First-principles data

KY2AuO5 in P4/mbm by r2SCAN => self-trapped hole (STH) binding energy 0.49 eV, hole polaron level depth (ε_pol − E_VBM) 1.29 eV
Al2Ge2O7 in C2/c by r2SCAN => self-trapped hole (STH) binding energy 0.99 eV, hole polaron level depth (ε_pol − E_VBM) 2.95 eV
SrSn3F12 in C2 by r2SCAN => self-trapped hole (STH) binding energy 1.68 eV, hole polaron level depth (ε_pol − E_VBM) 3.32 eV
Al8O7Cl8 in Cmm2 by r2SCAN+rVV10 => self-trapped hole (STH) binding energy 1.42 eV, hole polaron level depth (ε_pol − E_VBM) 2.85 eV
Ba2TiSnO6 in Fm-3m by r2SCAN => self-trapped hole (STH) binding energy 0.24 eV, hole polaron level depth (ε_pol − E_VBM) 0.98 eV
Sr6YAl(BO3)6 in R-3 by r2SCAN => self-trapped hole (STH) binding energy 0.97 eV, hole polaron level depth (ε_pol − E_VBM) 2.29 eV
K3B6O10Br in R3m by r2SCAN => self-trapped hole (STH) binding energy 0.72 eV, hole polaron level depth (ε_pol − E_VBM) 1.51 eV
Rb13K4CuC18O18N18 in C2 by r2SCAN => self-trapped hole (STH) binding energy 1.64 eV, hole polaron level depth (ε_pol − E_VBM) 3.34 eV
SrCa2O3 in I4/mmm by r2SCAN => self-trapped hole (STH) binding energy 0.26 eV, hole polaron level depth (ε_pol − E_VBM) 1.33 eV
K3Zn4InF12 in Im-3m by r2SCAN+rVV10 => self-trapped hole (STH) binding energy 1.57 eV, hole polaron level depth (ε_pol − E_VBM) 3.29 eV
Ca5O4Te in P21/m by r2SCAN => self-trapped hole (STH) binding energy 0.46 eV, hole polaron level depth (ε_pol − E_VBM) 1.30 eV
Na4Ga3Ge3O12(OH) in R3c by r2SCAN => self-trapped hole (STH) binding energy 1.55 eV, hole polaron level depth (ε_pol − E_VBM) 3.07 eV
Zn2(NH2)F3 in P21/m by r2SCAN+rVV10 => self-trapped hole (STH) binding energy 1.07 eV, hole polaron level depth (ε_pol − E_VBM) 2.43 eV
Be2SiO4 in R-3 by r2SCAN => self-trapped hole (STH) binding energy 0.90 eV, hole polaron level depth (ε_pol − E_VBM) 2.34 eV
BaTe2O6 in Cmcm by r2SCAN => self-trapped hole (STH) binding energy 0.72 eV, hole polaron level depth (ε_pol − E_VBM) 1.81 eV
SbAs3S4F6 in Pbcm by r2SCAN+rVV10 (remark: no self-trapped carrier was found) => self-trapped hole (STH) binding energy 0.00 eV
corundum-type Ga2O3 by r2SCAN => self-trapped hole (STH) binding energy 0.56 eV, hole polaron level depth (ε_pol − E_VBM) 1.80 eV
K2SnO3 in Pnma by r2SCAN+rVV10 => self-trapped hole (STH) binding energy 0.78 eV, hole polaron level depth (ε_pol − E_VBM) 1.81 eV
Bi2Si3O9 in P63/m by r2SCAN => self-trapped hole (STH) binding energy 0.31 eV, hole polaron level depth (ε_pol − E_VBM) 1.60 eV
Rb2CaMgF6 in P4/mbm by r2SCAN => self-trapped hole (STH) binding energy 1.89 eV, hole polaron level depth (ε_pol − E_VBM) 4.90 eV, hole polaron hopping barrier 0.25 eV
Ca7AgGe7(PF6)F42 in R3 by r2SCAN => self-trapped hole (STH) binding energy 1.24 eV, hole polaron level depth (ε_pol − E_VBM) 2.57 eV
ZnBe2S3 in Cc by r2SCAN (remark: no self-trapped carrier was found) => self-trapped hole (STH) binding energy 0.00 eV
Ge2BrF3 in P212121 by r2SCAN+rVV10 => self-trapped hole (STH) binding energy 0.91 eV, hole polaron level depth (ε_pol − E_VBM) 2.37 eV
SiC in Pbca by r2SCAN (remark: no self-trapped carrier was found) => self-trapped hole (STH) binding energy 0.00 eV
Zn5SeS4 in I-4m2 by r2SCAN (remark: no self-trapped carrier was found) => self-trapped hole (STH) binding energy 0.00 eV
CsSi2BO6 in I41/acd by r2SCAN => self-trapped hole (STH) binding energy 0.79 eV, hole polaron level depth (ε_pol − E_VBM) 2.33 eV
Li3CuAl2O4F2 in P-3m1 by r2SCAN (remark: no self-trapped carrier was found) => self-trapped hole (STH) binding energy 0.00 eV
Mg2ZnO3 in I4/mmm by r2SCAN => self-trapped hole (STH) binding energy 0.15 eV, hole polaron level depth (ε_pol − E_VBM) 1.43 eV
Cs6ICl5 in P4/mmm by r2SCAN+rVV10 => self-trapped hole (STH) binding energy 0.53 eV, hole polaron level depth (ε_pol − E_VBM) 1.54 eV, hole polaron hopping barrier 0.05 eV
NaLa(O2)2 in Pc by r2SCAN => self-trapped hole (STH) binding energy 1.29 eV, hole polaron level depth (ε_pol − E_VBM) 2.63 eV, depth of the small hole polaron state localised on oxygen 2.63 eV
LaTa3O9 in Pnma by r2SCAN => self-trapped hole (STH) binding energy 0.53 eV, hole polaron level depth (ε_pol − E_VBM) 1.54 eV
SmAlO3 in Pnma by r2SCAN => self-trapped hole (STH) binding energy 0.41 eV, hole polaron level depth (ε_pol − E_VBM) 1.52 eV